Simulation summary

Task: estimate the DFT-HSE06 result for the (101) face of orthorhombic lead bromide (terminated by Br over Pb, from the bulk band edges).
Answer: E_vac − E_VBM 7.4 eV

Q: What does DFT-r2SCAN give for a neutral zirconium vacancy (V_Zr) in orthorhombic GeOZr3 (Cmcm, #63) (site 8f at 0 0.36 0.05, Zr-rich)?
A: The formation energy is 2.3 eV.

Q: What does DFT-r2SCAN give for the (210) face of orthorhombic Cu2S2Sr (Pnma, #62) (terminated by Cu over Cu and Sr, from the bulk band edges)?
A: The E_vac − E_VBM is 4.0 eV.

Task: estimate the r2SCAN with HSE06 band edges result for a hydrogen interstitial defect (H_i) in rhombohedral yttrium oxyfluoride (R-3m, #166) (in the growth that favours it most).
Answer: E_form (EF at midgap) 1.51 eV

Q: What does r2SCAN with HSE06 band edges give for antimony on the tin site (Sb_Sn) in rhombohedral ClF6Na3Sn2 (R-3c, #167) (in the growth that favours it most)?
A: The E_f(q = +1, EF = E_VBM) is -1.27 eV, the E_f(q = 0, EF = E_VBM) is 1.73 eV and the E_f(q = -1, EF = E_VBM) is 5.03 eV.

Q: What does DFT-r2SCAN give for the (010) face of orthorhombic GaNTi3 (Cmcm, #63) (terminated by half a plane of Ga over 2 Ti)?
A: The tensile surface stress τ averaged over in-plane directions is 2.1 N/m.

Q: What does r2SCAN+rVV10 with HSE06 band edges give for tetragonal AlInMgTe4 (I-4, #82)?
A: The p-type pinning energy E_pin(p) − E_VBM is 0.81 eV and the n-type doping limit below the CBM is 0.47 eV.

Task: estimate the CCSD(T) embedded in RPA+ result for Li migration by the interstitial mechanism in HfO2 (monoclinic, charge +1) (remark: this method missed its lab check).
Answer: Em in the (1 0 0) plane 1.30 eV

Task: estimate the r2SCAN with HSE06 band edges result for a silicon vacancy (V_Si) in monoclinic As3Mg2PSi2 (C2, #5) (in the growth that favours it most) (remark: further charges may be stable).
Answer: E_form (EF at midgap) 2.36 eV

Q: What does DFT-r2SCAN give for La5Sn2O12 (C2/m)?
A: The cell volume per atom is 16 Å3/atom.

Q: What does r2SCAN+rVV10 with HSE06 band edges give for nickel on the hafnium site (Ni_Hf) in monoclinic AgHfKSeTe2 (P21/m, #11) (remark: further charges may be stable)?
A: The (-1/-2) defect level above the top of the valence band is 0.28 eV and the (-1/-2) defect level below the bottom of the conduction band is 0.34 eV.

Q: What does DFT-r2SCAN give for the (100) surface of CoBe5 (F-43m) (ending in Be over 2 Be and, on the other side, ending in 2 Be over Co)?
A: The surface energy averaged over both terminations is 2.62 J/m^2 and the mean direction-averaged surface stress (tensile positive) is -0.3 N/m.

Task: estimate the DFT-HSE06 result for the (001) surface of Co(C4H6N8)(N3)2 (P-1) (ending in N over N, N and Co, from the bulk band edges).
Answer: E_vac − E_VBM 7.2 eV

Q: What does DFT-HSE06 give for a defect pair of silicon on the hafnium site and tantalum on the hafnium site (Si_Hf–Ta_Hf) in monoclinic HZO (HfZrO4) (Pc, #7) (an ordered alloy) (remark: some electrons of Si_Hf–Ta_Hf(-2) may be the host's own)?
A: The metastable (-2/-3) defect level above the top of the valence band is 5.34 eV and the metastable (-2/-3) defect level below the bottom of the conduction band is 0.25 eV.

Q: What does DFT-r2SCAN give for the (11-23) face of huntite C4CaMg3O12 (terminated by O over 2 O and C, from the bulk band edges)?
A: The E_vac − E_VBM is 6.8 eV.

Q: What does r2SCAN with HSE06 band edges give for platinum on the indium site (Pt_In) in rhombohedral indium gallium zinc oxide (ZnInGaO4) (R3m, #160) (remark: further charges may be stable)?
A: The photoluminescence linewidth at room temperature for recombination of a valence-band hole with the defect in charge state 0 is 0.68 eV.

Task: estimate the DFT-HSE06 result for N on O's site in NaY(PO4)F (C2/m) (site 8j at 0.19 0.32 0.65).
Answer: (+2/+1) defect level above the top of the valence band 1.32 eV, (+2/+1) defect level below the bottom of the conduction band 6.20 eV, (+1/0) defect level above the top of the valence band 1.51 eV, (+1/0) defect level below the bottom of the conduction band 6.01 eV, (0/-1) defect level above the top of the valence band 2.89 eV and (0/-1) defect level below the bottom of the conduction band 4.63 eV

Q: What does DFT-r2SCAN give for the (021) face of orthorhombic vanadium monosulfide (VS) (Cmcm, #63) (terminated by half a plane of S over half a plane of V, half a plane of S and V)?
A: The displacement of surface sulfur atoms away from the middle of the slab is -0.01 Å.

Q: What does DFT-r2SCAN give for the (10-10) face of trigonal COZr6 (P-31c, #163) (terminated by half a plane of Zr4O2 over Zr4C)?
A: The displacement of surface oxygen atoms away from the middle of the slab is -0.53 Å.

Q: What does DFT-HSE06 give for aluminum on the silicon site (Al_Si) in cubic Li2MgSi (P-43m, #215)?
A: The (0/-1) defect level above the top of the valence band is 0.00 eV and the (0/-1) defect level below the bottom of the conduction band is 0.49 eV.

Q: What does r2SCAN with HSE06 band edges give for an oxygen self-interstitial (O_i) in orthorhombic BiO3Y (Pnma, #62) (remark: further charges may be stable)?
A: The (0/-2) defect level above the top of the valence band is 0.86 eV and the (0/-2) defect level below the bottom of the conduction band is 3.08 eV.

Q: What does DFT-r2SCAN give for the (100) face of cubic HfN4Zr3 (Pm-3m, #221) (terminated by Zr2N2 over HfZrN2 and, on the other side, terminated by HfZrN2 over Zr2N2)?
A: The surface energy averaged over both terminations is 1.61 J/m^2 and the mean direction-averaged surface stress (tensile positive) is 3.4 N/m.

Task: estimate the r2SCAN with HSE06 band edges result for a hafnium-on-calcium antisite defect (Hf_Ca) in cubic Ca6HfO8 (Fm-3m, #225).
Answer: no. of unpaired electrons for defect charge +2 0.00, no. of unpaired electrons for defect charge +1 1 and no. of unpaired electrons for defect charge -1 3

Task: estimate the DFT-r2SCAN result for the (0001) face of hexagonal NiPdSi (P-62m, #189) (terminated by Pd3Si over Ni3Si2).
Answer: electron work function 4.7 eV